Computed values

cubic ZnSe [No. 216], interstitial Cu at the core of the 30° Shockley partial dislocation with Zn core atoms, Burgers vector 1/6⟨112⟩, line along ⟨110⟩, glide plane (111), core structure: glide set, unreconstructed, one defect per 16.0 Å of line | r2SCAN | nearest-neighbor distance of Cu in bulk, q = +1 2.49 angstrom | Löwdin charge of Cu in the bulk, charge state +1 0.60 e